Computed values

the (100) face of tungsten with one carbon atom incorporated substitutionally in its first atomic layer (relaxed C position: off-site) was studied in rev-vdW-DF2 (remark: metastable, as the impurity lies lower away from the site), where its height of C above the clean surface's top atoms equals -1.02 Å, its displacement of C from the lattice site equals 1.05 Å, its distance from C to the nearest W equals 2.18 Å, its Bader charge of C equals -1.38 e and its largest displacement of a host atom equals 0.48 Å. C in place of one Si atom 5.4 Å below the Si-terminated C49-TiSi2(021) surface (axes a < c < b) was studied in rev-vdW-DF2 (remark: the real surface would probably be partly covered by its own adatoms), where its height of C above the clean surface's top atoms equals -5.32 Å, its displacement of C from the lattice site equals 0.42 Å, its distance from C to the nearest Si equals 2.00 Å, its Bader charge of C equals -1.92 e and its largest displacement of a host atom equals 0.22 Å.